Computed values

crystal & space group & system & theory & remark & result \\
\hline
amorphous In-Ga-Zn-O (In:Ga:Zn = 3:1:1) & - & O atom (bonded to 3 In at 2.06 to 2.21 Å), pristine, quenched model 4 & r2SCAN meta-GGA & such values missed their lab check; a learned potential made the glass; the sign means little, as η is near 1 & ¹⁷O C_Q 3.75 MHz; η_Q 0.93 \\
antipolar o-Hf0.5Zr0.5O2 (Pbca) with 6.25% Lu cation substitution compensated by 1.56% vacancies on the O sublattice & - & fully relaxed, single Hf15Zr15Lu2O63 SQS & r²SCAN+rVV10 & - & CN_eff(Lu) 6.4; average bond length of Lu 2.217 Å; CN_eff(Hf) 6.8; average bond length of Hf 2.133 Å; CN_eff(Zr) 6.7; average bond length of Zr 2.145 Å \\
interstitial H near the orthorhombic Hf0.5Zr0.5O2(100)/amorphous SiO2 interface & - & 4.0 Å into the orthorhombic Hf0.5Zr0.5O2 from interface 2, bonded to 1 O at charge +1, bonded to 2 Hf + 1 Zr at charge -1 & TASK & one site in one model; the H stays a proton, with its electrons on the stack's own atoms; the same calculation in HSE06 missed its lab check & U_eff = E(q+1) + E(q−1) − 2E(q) at q = 0 -2.24 eV \\
amorphous InGaZnO4 (a-InGaZnO4) & - & O atom (bonded to 2 In, 1 Ga and 1 Zn; 3.10 Å from the defect) at an O vacancy holding one H (charge +1; as H on metal; the missing O was bonded to 2 In and 1 Ga; nearest metals Ga at 1.9 Å, In at 2.1 Å, In at 2.7 Å, In at 3.5 Å and In at 3.6 Å) & r2SCAN meta-GGA & such values missed their lab check; a learned potential made the glass & ¹⁷O C_Q 2.14 MHz; η_Q 0.49 \\
reaction Ni(CH3CH(CH2)CH3)Cl* + H* → NiCl* + CH3CH(CH3)CH3* on Al/Ni-terminated NiAl(110) & - & - & r²SCAN+rVV10//rev-vdW-DF2 & the same calculation in rev-vdW-DF2 missed its lab check & activation barrier with respect to the separately adsorbed reactants 0.45 eV \\
CH3O_ads → HCHO_ads + H_ads on aluminum-terminated Al3Ta(110) & - & - & rev-vdW-DF2 & this method missed its lab check & activation energy from the adsorbed reactant 1.88 eV \\
aqueous cleavage of the Si-O bond of SiF3-OAs(OH)2 (a cluster model of arsenic-doped oxide) by F⁻ & - & extra explicit waters: 3, etchant: 1 M, mechanism: associative & r²SCAN-D4/SMD//B3LYP-D4 & this method missed its lab check & Gibbs free energy of the reactant complex relative to the separated reactants at 25 °C 11.5 kJ/mol; Gibbs free energy change at 25 °C from the separated reactants to transition state 1 (Si-F bond-forming step) 15.0 kJ/mol; ΔG of the first intermediate (adduct) vs. separated reactants at 25 °C -33.3 kJ/mol; ΔG(separated reactants → transition state 2) for forming the Si–O bond at 25 °C -8.6 kJ/mol; ΔG of the second intermediate vs. separated reactants (adduct, 25 °C) -26.9 kJ/mol; relative free energy of TS3 (3 H transfers, 25 °C, isolated reactants = 0) -7.2 kJ/mol \\
ScCl2⁺ + Br + 2e⁻ channel in electron ionization of gaseous ScCl2Br & - & - & B2GP-PLYP-D3(BJ)//ωB97X-D3(BJ) & not checked against measurements & thermochemical threshold at 0 K 11.68 eV \\
α-Si3N4 & P31c, trigonal & Fe in an interstitial position & G0W0 from r²SCAN + r²SCAN relaxation energies & a lower state may be missing; less sure for a partly filled d or f shell; an unsure finite-size correction; the carriers may be the host's own; a charge may not be stable; the host's gap may be too narrow; not converged with the cell's size; not checked against measurements & charge-state transition level (−3/−4) referenced to the VBM 6.02 eV \\
gas-phase reaction HfCpCl3 → HfCpCl2 + Cl & - & - & a collision-limit estimate on CCSD(T)//PBE0-D3(BJ) & not checked against measurements & log10 of an upper bound on the high-pressure rate constant in s⁻¹ at 200 °C -35.6; log10 of an upper bound on the high-pressure rate constant in s⁻¹ at 300 °C -26.3; log10 of an upper bound on the high-pressure rate constant in s⁻¹ at 400 °C -19.8 \\
t-phase Hf0.5Zr0.5O2 (space group P42/nmc) with 6.25 cation% Al and 3.12 cation% W & - & fully relaxed, single Zr15Hf14Al2WO64 SQS & DFT-LDA & not checked against measurements; the tetragonal cell is distorted, and is tetragonal only on average; the cell is held, and may deform if free & average ion-clamped dielectric constant ε_∞ 5.30 \\
Si(100)-(2×1):H,OH (one of each per dimer, OH at the same end of every dimer in a row) & - & band of the antisymmetric C-H stretch of CH3 bonded to Si (6 modes per cell) at the reacting site after the step O-H* + SiMe3(NMe2) → O-SiMe3* + HNMe2, cell covering 1.2 square nanometres & DFT (PBEsol) & the product may have lower forms & intensity-weighted mean harmonic frequency 3035 cm-1 \\
[Au(H2O)4]^3+ + C3H3N2^- <=> [Au(C3H4N2)(OH)(H2O)2]^2+ + H2O (aqueous) & - & ligand, in any protonation state: pyrazole & r²SCAN-D4/SMD//B3LYP-D4 with no outer waters & the same calculation in ωB97M-V/SMD missed its lab check; the method's mean absolute error on like measurements is 8.8 log units & log10 of the stability constant at 25 °C 53.4 \\
Ge & - & substitutional Se dopant, uncharged & DFT (PBEsol) & rough, as its electronic state depends on the k-points; the host's gap nearly or wholly closes in this functional; the force constants are rough & harmonic selenium–germanium stretch constant for the 4 closest germanium atoms 2.7 eV/Å² \\
H⁻ formation from gaseous GaH(PH3) by electron-induced ion-pair dissociation, leaving Ga(PH3)⁺ & - & - & B2GP-PLYP-D3(BJ)//ωB97X-D3(BJ) & not checked against measurements & thermochemical threshold at 0 K 7.50 eV \\
aqueous Si–N cleavage of the Si(OH)3-NH2 cluster model of SiN_x with water as the reactant and NH3 as the promoter & - & extra explicit waters: 3, etchant: 1 M, mechanism: associative & ωB97M-V/SMD//B3LYP-D4 & this method missed its lab check; ωB97M-V's Si-N barriers are far below those from measured etch rates & gas-phase electronic contribution to the activation free energy at 25 °C 11.1 kJ/mol; contribution of implicit solvation to the free energy of activation at 25 °C -27.1 kJ/mol; contribution of the zero-point energy change to the free energy of activation at 25 °C 11.8 kJ/mol; thermal enthalpy contribution to the Gibbs free energy of activation at 25 °C 0.6 kJ/mol; activation entropy term −TΔS‡ at 25 °C 48.0 kJ/mol \\